DFT results

We ran HSE06 on the Se(Si)–V(Si) center in Si (charge -1, spin 1/2, about Cs symmetry, nucleus: Se with 3 Si at 2.43 Å, part of the defect, 3.61 Å from the atom with the most spin) (remark: sensitive to the k-mesh; rough, as it's sensitive to the k-mesh; the isotropic part lacks core polarization; in a test radical the isotropic part was over 25% off the all-electron value) and found that its isotropic part of the ⁷⁷Se hyperfine interaction is -13.0 MHz and its uniaxial hyperfine parameter (A∥ − A_iso)/2 of selenium-77 is -0.48 MHz.